First-principles data

amorphous Ga-Zn-O with Ga:Zn = 2:1, Ga atom (with a share of the trapped electrons; neighbours O at 1.88, 1.89 and 2.01 Å; nearest metal Zn at 2.39 Å; 3.34 Å from the defect) at interstitial H (charge -1; as a hydroxyl; nearest metals Ga at 2.5 Å, Zn at 2.6 Å, Ga at 2.7 Å, Zn at 2.7 Å and Zn at 2.9 Å) by r²SCAN (remark: not checked against measurements; a learned potential made the glass; metals trap two of the electrons; includes a lasting rearrangement of the glass; without the cell's charged background, about 0.2 eV higher per unit of positive charge; with the core hole its sign may differ) -> Ga 1s BE shift (initial state only) vs. mean Ga BE of the defect-free film -0.42 eV, initial-state gallium 1s core-electron binding energy minus that of the same atom without the defect 0.05 eV
amorphous oxide with a metal composition of In:Ga:Zn = 1:2:1, Ga atom (bonded to 4 O; 3.84 Å from the defect) at an O vacancy holding one H (charge +1; as H on metal; the missing O was bonded to 2 In and 1 Ga; nearest metals Ga at 1.9 Å, In at 2.3 Å, In at 2.3 Å, Zn at 3.0 Å and In at 3.7 Å) by LAK on r2SCAN geometries (remark: such values missed their lab check; a learned potential made the glass) -> gallium-71 quadrupolar coupling C_Q 11.6 MHz
water-solvated [GeF(OH)(H2O)2] complex, seesaw, singlet by ωB97M-V/SMD//B3LYP-D4 with no outer waters -> highest occupied MO energy -9.207 eV, lowest unoccupied molecular orbital (LUMO) energy (state may be diffuse) 0.994 eV, implicit solvation energy -100.3 kJ/mol, molecular dipole moment 7.04 D
rhombohedral AlLaO3, iron interstitial (Fe_i), with the pure elements as reservoirs by r2SCAN with HSE06 band edges (remark: a lower state may be missing; not checked against measurements) -> E_form (E_F at midgap) 4.91 eV, q minimizing the formation energy E_f(q) at E_F = E_g/2 above the VBM 2 e
4H-CSi (space group P6_3mc), aluminum substituting for carbon (Al_C), on the quasi-cubic site of C, net spin 1 μB at charge +2 and 2 μB at charge +1, in a metastable form at charge +1 by HISS (remark: the same atoms are lower as another defect; the spin is unsure; such values missed their lab check) -> E(q = +2, R_eq of q = +1) − E(q = +2, R_eq of q = +2) 0.75 eV, mean number of phonons emitted (Huang–Rhys factor) on relaxing in charge state +2 from the charge +1 geometry 19, effective phonon energy ħΩ in charge state +2, along the +2/+1 configuration coordinate 37 meV, E(q = +1, R_eq of q = +2) − E(q = +1, R_eq of q = +1) 1.20 eV, mean number of phonons emitted (Huang–Rhys factor) on relaxing in charge state +1 from the charge +2 geometry 38, effective phonon energy ħΩ in charge state +1, along the +2/+1 configuration coordinate 30 meV
(0001) surface of β-Si3N4 with OH and NH coverages of 6.0 and 6.0 nm⁻², C atom (in C12H33HfN4; bonded to 3 H and C; one of 4 alike) of reacted Hf(NEtMe)4 (turned into C12H33HfN4 (with H from the slab, on O)), coverage 0.67 per nm² by PBEsol ΔSCF on r2SCAN+rVV10 geometries (remark: its lab check passed, but had no case like this; the surface is metastable, as it has a lower form; other products may be lower) -> BE(C 1s) relative to E_vac of the surface prior to adsorption (single-line experimental calibration) 290.42 eV
transition state of the gas-phase abstraction Sc(N(CH3)2)3 + NH2 → Sc(CH3NCH2)(N(CH3)2)2 + NH3, doublet path by ωB97X-D3(BJ) -> absolute frequency of the imaginary mode 1060 cm-1, d(Sc–N) of the additional bond between the reactants 2.18 Å, Mayer bond order of the additional Sc–N bond between the two reactants 0.63, Hirshfeld charge of the first reactant fragment 0.14 e, fragment spin population of reactant 1 0.89
HfZrO4 (hafnium zirconium oxide) (space group Pc), vacancy–silicon defect pair (V_O–Si_Hf), on the O site with 2 Hf + 1 Zr neighbours at a mean 2.11 Å, net spin 0 μB at charge +2 and 1 μB at charge +1 by HISS (remark: one charge is never the lowest (negative U); the host also self-traps holes; such values missed their lab check) -> vertical emission energy for radiative hole capture at charge state +1 3.48 eV, vertical photoionisation energy for hole release from charge state +2 6.15 eV
Si0.5Ge0.5(100) with OH on the Si atom and H on the Ge atom of every dimer, alternating sides along the row, band of the bend of OH bonded to Si (mixed with the Si-O stretch of OH bonded to Si; motion of the slab's own bonds; 2 modes per cell) at the reacting site after the step O-H* + MoO2Cl2 → O-MoO2Cl* + HCl, 1.2 nm² cell by rev-vdW-DF2 (remark: not checked against measurements; one random arrangement of the alloy; the product may have lower forms) -> per-cell infrared absorption intensity for light polarized normal to the surface 11 km/mol
α-Ga2O3:F (R-3c) with 1.04% of O replaced by F (6.5 × 10^20 cm^-3), periodic array of neutral dopants, at the undoped r2SCAN lattice, no spin-orbit coupling by r²SCAN (remark: the same calculation in HSE06 missed its lab check) -> rigid-band optical mass m*_opt along c of the undoped crystal at matched electron density 0.385 m_0, optical effective mass perpendicular to the c axis (undoped host, rigid bands, same electron concentration) 0.368 m_0
oxygen interstitial close to the amorphous HfO2/amorphous Al2O3 interface, 1.9 Å into the amorphous Al2O3 from interface 1, bonded to 1 Al + 2 Hf at charge +2, bonded to 2 Al + 1 Hf at charge -2 by HSE06 (remark: one site in one model; shallow levels aren't counted; the defect moves or rebonds away from this site; its depth differs with its charge) -> equilibrium trap charge state with E_F at E_v of a-HfO2 2 e, stable defect charge for the Fermi level at the bottom of the conduction band of amorphous HfO2 -2 e
InGaZnO4 (space group P2/m), N on O's site next to a vacancy of In, Ga and Zn ordered in rows, charge +1, spin 1/2, on the In site with 6 O at a mean 2.19 Å and the O site with 1 Ga and 3 In at a mean 2.15 Å, about C1 symmetry, nucleus: Zn with 4 O at 1.93 to 2.16 Å, 3.84 Å from the atom with the most spin by HSE06 -> quadrupole coupling constant of ⁶⁷Zn 31.3 MHz, EFG asymmetry (V_xx − V_yy)/V_zz 0.35, spin density integrated over the atom's Voronoi cell 0.003 electrons, spin-up minus spin-down p occupation in the atom's PAW sphere 0.001 electrons
C interstitial near the nitrided SiO2/4H-SiC interface on the polar (0001) and (000-1) faces, 0.6 Å into the amorphous SiO2 from interface 2, the C face, (000-1), of 4H-SiC against nitrided SiO2, bonded to 2 C at charge +2, bonded to 1 C + 3 Si at charge -2 by TASK (remark: one site in one model; shallow levels aren't counted; includes a wider rearrangement of the stack; its rebonding leaves an atom further out short of a bond; the defect moves or rebonds away from this site) -> stable charge state in the p-type limit (E_F at the top of the 4H-SiC valence band) 1 e, thermodynamically stable charge state with the Fermi level at the 4H-SiC CBM 0.00 e
HCN adsorbed on Al/Cu-terminated η2-CuAl(001) (axes b < c < a) by rev-vdW-DF2 -> shortest C-Al distance (adsorbate C, surface Al) 2.09 Å, shortest N-Al distance (adsorbate N, surface Al) 1.88 Å, d(C–H) in the adsorbate 1.11 Å, d(C–N) in the adsorbate 1.26 Å
Re (space group P63/mmc), Ga migration by the vacancy mechanism, on Re's site, paired with a vacancy of Re by optB86b-vdW on r2SCAN geometries (remark: the same calculation in r2SCAN missed its lab check on differences between solutes) -> Q with thermal equilibrium vacancies 4.82 eV, activation energy of diffusion at a fixed vacancy concentration 1.48 eV
CH3CH(CH3)NH* → CH3CH(CH3)N* + H* on Al/Cu-terminated θ-CuAl2(101) by harmonic transition-state theory on optB88-vdW//rev-vdW-DF2 (remark: the same calculation in rev-vdW-DF2 missed its lab check on barriers) -> log10 of the forward rate constant in s⁻¹ at 200 °C 0.4, log10 of the forward rate constant in s⁻¹ at 300 °C 2.7, log10 of the forward rate constant in s⁻¹ at 400 °C 4.2, log10 of the site-normalized backward rate constant in s⁻¹ at unit coverages, 300 °C 0.9
amorphous oxide with a metal composition of In:Ga:Zn = 4:1:1, In atom (bonded to 5 O; 3.08 Å from the defect) at an O vacancy holding one H (charge +1; as H on metal; the missing O was bonded to 3 In; nearest metals In at 2.1 Å, In at 2.3 Å, In at 2.5 Å, In at 3.1 Å and In at 3.2 Å) by r²SCAN (remark: not checked against measurements; a learned potential made the glass; without the cell's charged background, about 0.2 eV higher per unit of positive charge; with the core hole its sign may differ) -> In 1s BE shift (initial state only) vs. mean In BE of the defect-free film 0.20 eV, initial-state indium 1s core-electron binding energy minus that of the same atom without the defect 0.13 eV
rutile O2Sn, tantalum–gallium defect pair (Ta_Sn–Ga_Sn), in its lowest form at each charge by r²SCAN (remark: not checked against measurements) -> algebraically smallest eigenvalue of P_ij, the elastic dipole tensor, in the 0 charge state (positive if the crystal expands) -12.3 eV, middle principal value of the elastic dipole tensor P_ij at q = 0 (positive = expands the crystal) -10.5 eV, largest eigenvalue of the defect force-dipole tensor at charge 0 (positive when the defect expands the lattice) -5.5 eV
P_ad on the (100) face of Mo, 1.3 P atoms/nm², most stable site by BEEF-vdW on rescaled rev-vdW-DF2 geometries (remark: the same calculation in rev-vdW-DF2 missed its lab check on pure metals) -> binding energy of P to the surface with respect to gaseous PH3 minus 3/2 H2 (negative when exothermic) -3.23 eV
amorphous In-Zn-O with In:Zn = 2:1, O atom (bonded to 1 In and 3 Zn at 1.90 to 2.18 Å), defect-free, quenched sample 4 by LAK on r2SCAN geometries (remark: such values missed their lab check; a learned potential made the glass) -> nuclear quadrupole coupling constant C_Q of ¹⁷O 1.74 MHz
initially bare GaN(10-10), after replacing 2 N by 3 O at 2.0 places per nm², reaction 2 N(surface) + 3 H2O(g) → 3 O(surface) + 2 NH3(g), 0.99 nm² cell by rev-vdW-DF2//r2SCAN+rVV10 (remark: not checked against measurements) -> coverage-averaged reaction energy, 0 → this coverage -3.01 eV, avg. reaction energy, initial coverage 1.0 nm⁻², final coverage as stated -3.10 eV
yttrium aluminum garnet (Al5O12Y3), rhodium substituting for aluminum (Rh_Al), on the 16a site with 6 O neighbours at a mean 1.92 Å, with the pure elements as reservoirs by rev-vdW-DF2 with HSE06 band edges (remark: not checked against measurements) -> E_form (E_F at midgap) 6.47 eV, q minimizing the formation energy E_f(q) at E_F = E_g/2 above the VBM 0.00 e
w-AlN, titanium–germanium defect pair (Ti_Al–Ge_Al), charge -2 by r²SCAN (remark: such values missed their lab check) -> N 1s binding energy shift relative to defect-free bulk in the initial-state approximation (single atom 2.0 Å from the defect centre) -2.13 eV, N 1s binding energy shift relative to defect-free bulk in the initial-state approximation (single atom 2.2 Å from the defect centre) -0.91 eV, initial-state N 1s core-level shift (CLS) in binding energy vs. pristine bulk, mean over 2 atoms 2.6 Å from the defect centre -1.21 eV, initial-state N 1s core-level shift (CLS) in binding energy vs. pristine bulk, mean over 2 atoms 3.0 Å from the defect centre -0.73 eV, N 1s binding energy shift relative to defect-free bulk in the initial-state approximation (single atom 3.5 Å from the defect centre) -1.68 eV, initial-state N 1s core-level shift (CLS) in binding energy vs. pristine bulk, mean over 2 atoms 4.2 Å from the defect centre -1.33 eV
Cl-exchanged Ge(100)-(2×1):H (one H per dimer atom) with 3.1 H per nm² converted to Cl, reaction H(surface) + 1/2 Cl2(g) → Cl(surface) + 1/2 H2(g), 1.28 nm² cell by HSE06//r2SCAN+rVV10 (remark: r2SCAN+rVV10 missed its lab check on metals) -> coverage-averaged reaction energy, 0 → this coverage -1.47 eV
N2H4(ads) on CO-precovered Ru(0001) with a CO areal density of 9.8 × 10^14 cm⁻², 1.02 nm² cell by RPBE//rev-vdW-DF2 (remark: the same calculation in rev-vdW-DF2 missed its lab check on clean surfaces) -> adsorption energy (negative values indicate binding) -0.81 eV, ΔE_ads relative to the clean surface (positive = weaker adsorption) -0.03 eV
gaseous Co(CO)2(NO)(thf), name: dicarbonyl(nitrosyl)(tetrahydrofuran)cobalt by r2SCAN-D4//ωB97X-D3(BJ) (remark: not checked against measurements) -> vertical IE 7.43 eV, first adiabatic ionization energy 7.04 eV, EA (adiabatic, anion made up of loosely associated fragments) 1.53 eV, vertical detachment energy (VDE) of the anion as a loosely bound fragment complex 2.66 eV
amorphous oxide with a metal composition of In:Ga:Zn = 2:1:3, O atom (bonded to 3 In and 1 Zn; to 2 In and 2 Zn without the defect; 3.10 Å from the defect) at interstitial H (charge -1; as H on metal; nearest metals Zn at 1.7 Å, In at 1.9 Å, Zn at 2.9 Å, Zn at 3.4 Å and Ga at 3.5 Å) by LAK on r2SCAN geometries (remark: such values missed their lab check; a learned potential made the glass; usually not the lowest form at this charge; includes a lasting rearrangement of the glass) -> nuclear quadrupole coupling constant C_Q of ¹⁷O 1.94 MHz
zirconium substituted for one silicon atom 2.6 Å beneath the silicon-terminated (011) surface of RhSi with the MnP-type structure, axes b < a < c by rev-vdW-DF2 (remark: this method missed its lab check on pure metals) -> reaction energy ΔE for host + Zr(s) → Zr-substituted host + Si(s) 0.39 eV
uncovered (111) face of rhodium, band of the bend of CH bonded to two C and Rh (the 2nd highest in wavenumber of 6 such; one mode per cell) at the reacting site before the step C5H5* + H* → CpH (earlier: CpH dissociates at a bond to H), 1.0 nm² cell by rev-vdW-DF2 (remark: such values missed their lab check in r2SCAN+rVV10) -> wave number (harmonic) 1216 cm-1
V_O near the interface of an amorphous Al2O3 layer on bixbyite In2O3(001), 1.1 Å into the amorphous Al2O3 from interface 2, at a site bonded to 3 Al + 1 In by HSE06 (remark: one site in one model; one charge is only metastable; a charge may be bound only by the small cell; this method missed its lab check) -> +1/0 thermodynamic transition level with respect to the VBM of bixbyite In2O3 3.30 eV, transition level below conduction band of bixbyite In2O3 (+1/0) -0.70 eV, thermodynamic transition level ε(+1/0) relative to the valence band maximum of amorphous Al2O3 2.88 eV, E_c − E(+1/0), amorphous Al2O3 2.55 eV
AlAs (space group F-43m), in uniaxial strain normal to (110), lateral lattice held by r²SCAN -> true tensile stress σ at ε = 1.2% 1.69 GPa, true tensile stress σ at ε = 3% 4.04 GPa, true tensile stress σ at ε = 6% 7.48 GPa, true tensile stress σ at ε = 9% 10.3 GPa, true tensile stress σ at ε = 12% 12.6 GPa, true tensile stress σ at ε = 15% 14.3 GPa
V_O defect in the interface region of Al2O3 on Al0.25Ga0.75N(0001), 3.1 Å into the amorphous Al2O3 from interface 1, the Ga face, (0001), of Al0.25Ga0.75N against Al2O3, at a site bonded to 3 Al by HSE06 (remark: one site in one model; this method missed its lab check) -> one third of the trace of the 27Al hyperfine tensor A, atom with the most spin, charge state +1 734.5 MHz